First-principles data

GGA-PBEsol run on ZrO2:(In,Ta) in the polar Pca2₁ phase, on 12.5% and 12.5% of cation sites respectively, mechanically free, single Zr24In4Ta4O64 SQS, monodomain, long axis as 1, polarization as 3, sign of P taken from the fluorite reference (remark: not checked against measurements) finished: second-order elastic constant C44 = 78 GPa, second-order elastic constant C55 = 75 GPa, second-order elastic constant C66 = 111 GPa
r²SCAN run on Pca2₁ HfO2:N (9.38% anion-site substitution, 4.69% of O sites vacant for charge compensation), mechanically free, Hf32O55N6 cell, monodomain, long axis as 1, polarization as 3, sign of P taken from the fluorite reference (remark: not checked against measurements) finished: second-order elastic constant C44 = 79 GPa, second-order elastic constant C55 = 71 GPa, second-order elastic constant C66 = 103 GPa
GGA-PBEsol run on polar orthorhombic (Pca21) HfO2 with Sn on 6.25% of the cation sites, stress-free, one quasi-random Hf30Sn2O64 cell, single domain, axis 1 the long one and 3 along the polarization as counted from fluorite (remark: not checked against measurements) finished: second-order elastic constant C44 = 91 GPa, second-order elastic constant C55 = 86 GPa, second-order elastic constant C66 = 130 GPa
GGA-PBEsol run on polar orthorhombic (Pca21) HfO2 with Ce on 12.5% of the cation sites, (111) film at 0% biaxial strain, one quasi-random Hf28Ce4O64 cell, single domain, axis 1 the long one and 3 along the polarization as counted from fluorite (remark: not checked against measurements) finished: second-order elastic constant C44 = 84 GPa, second-order elastic constant C55 = 80 GPa, second-order elastic constant C66 = 116 GPa
r²SCAN run on polar Pca2₁ phase of ZrO2 with 6.25 cat.% Si, coherently strained (001) film, -3% biaxial, disorder represented by one Zr30Si2O64 quasirandom cell, single ferroelectric domain, 1-axis long, 3-axis parallel to the fluorite-referenced polarization (remark: not checked against measurements) finished: second-order elastic constant C44 = 85 GPa, second-order elastic constant C55 = 92 GPa, second-order elastic constant C66 = 120 GPa
GGA-PBEsol run on polar orthorhombic (Pca21) ZrO2 with Al on 6.25% of the cation sites, Ga on 6.25% of the cation sites and compensating vacancies on 3.12% of the O sites, stress-free, one quasi-random Zr28Al2Ga2O62 cell, single domain, axis 1 the long one and 3 along the polarization as counted from fluorite (remark: not checked against measurements; the polar phase is strongly distorted) finished: second-order elastic constant C44 = 59 GPa, second-order elastic constant C55 = 44 GPa, second-order elastic constant C66 = 62 GPa
HSE run on Hf0.5Zr0.5O2:(Ga,Ta) in the polar Pca2₁ phase, on 6.25% and 6.25% of cation sites respectively, mechanically free, single Hf14Zr14Ga2Ta2O64 SQS, monodomain, long axis as 1, polarization as 3, sign of P taken from the fluorite reference (remark: not checked against measurements) finished: second-order elastic constant C44 = 85 GPa, second-order elastic constant C55 = 70 GPa, second-order elastic constant C66 = 112 GPa
r²SCAN+rVV10 run on polar orthorhombic (Pca21) HfO2 with Si on 6.25% of the cation sites, (111) film at +2% biaxial strain, one quasi-random Hf30Si2O64 cell, single domain, axis 1 the long one and 3 along the polarization as counted from fluorite (remark: not checked against measurements; the polar phase is strongly distorted) finished: second-order elastic constant C44 = 81 GPa, second-order elastic constant C55 = 3 GPa, second-order elastic constant C66 = 75 GPa
GGA-PBEsol run on polar Pca2₁ phase of Hf0.5Zr0.5O2 with 6.25 cat.% Ge, coherently strained (111) film, 0% biaxial, disorder represented by one Hf15Zr15Ge2O64 quasirandom cell, single ferroelectric domain, 1-axis long, 3-axis parallel to the fluorite-referenced polarization (remark: not checked against measurements) finished: second-order elastic constant C44 = 81 GPa, second-order elastic constant C55 = 68 GPa, second-order elastic constant C66 = 108 GPa
r²SCAN+rVV10 run on Gd-doped polar orthorhombic ZrO2 (Pca2₁) with Gd on 6.25% of cation sites and charge-compensating vacancies on 1.56% of O sites, coherently strained (111) film, -2% biaxial, disorder represented by one Zr30Gd2O63 quasirandom cell, single ferroelectric domain, 1-axis long, 3-axis parallel to the fluorite-referenced polarization (remark: not checked against measurements; the polar phase is strongly distorted) finished: second-order elastic constant C44 = 62 GPa, second-order elastic constant C55 = 63 GPa, second-order elastic constant C66 = 94 GPa
DFT-LDA run on La,Gd-codoped polar orthorhombic (Pca2_1) Hf0.5Zr0.5O2 with La on 3.12% and Gd on 3.12% of the cation sites and compensating vacancies on 1.56% of the O sites, mechanically free, single Hf15Zr15LaGdO63 SQS, monodomain, long axis as 1, polarization as 3, sign of P taken from the fluorite reference (remark: not checked against measurements) finished: second-order elastic constant C44 = 86 GPa, second-order elastic constant C55 = 88 GPa, second-order elastic constant C66 = 120 GPa
r²SCAN+rVV10 run on Ca-doped polar orthorhombic ZrO2 (Pca2₁) with Ca on 3.12% of cation sites and charge-compensating vacancies on 1.56% of O sites, coherently strained (111) film, 0% biaxial, disorder represented by one Zr31CaO63 quasirandom cell, single ferroelectric domain, 1-axis long, 3-axis parallel to the fluorite-referenced polarization (remark: not checked against measurements) finished: second-order elastic constant C44 = 83 GPa, second-order elastic constant C55 = 81 GPa, second-order elastic constant C66 = 114 GPa
r²SCAN run on polar o-phase of ZrO2 (Pca2₁), (011) film, -1% biaxial strain, single domain, axis 1 = long axis, axis 3 ∥ P (fluorite reference) (remark: not checked against measurements) finished: second-order elastic constant C44 = 87 GPa, second-order elastic constant C55 = 91 GPa, second-order elastic constant C66 = 129 GPa
r²SCAN run on ZrO2 in the polar orthorhombic Pca2_1 structure with Mo replacing 6.25% of the cations and 3.12% of the cation sites left empty for charge compensation, mechanically free, single Zr29Mo2O64 SQS, monodomain, long axis as 1, polarization as 3, sign of P taken from the fluorite reference (remark: not checked against measurements) finished: second-order elastic constant C44 = 72 GPa, second-order elastic constant C55 = 69 GPa, second-order elastic constant C66 = 103 GPa
HSE run on polar orthorhombic Hf0.5Zr0.5O2 (space group Pca2_1) with 12.5% of the cations replaced by Nb and 6.25% of the anions replaced by N, mechanically free, single Hf14Zr14Nb4O60N4 SQS, monodomain, long axis as 1, polarization as 3, sign of P taken from the fluorite reference (remark: not checked against measurements) finished: second-order elastic constant C44 = 93 GPa, second-order elastic constant C55 = 85 GPa, second-order elastic constant C66 = 124 GPa
HSE run on polar orthorhombic (Pca21) Hf0.5Zr0.5O2 with S on 3.12% of the anion sites, stress-free, one quasi-random Hf16Zr16O62S2 cell, single domain, axis 1 the long one and 3 along the polarization as counted from fluorite (remark: not checked against measurements) finished: second-order elastic constant C44 = 82 GPa, second-order elastic constant C55 = 88 GPa, second-order elastic constant C66 = 126 GPa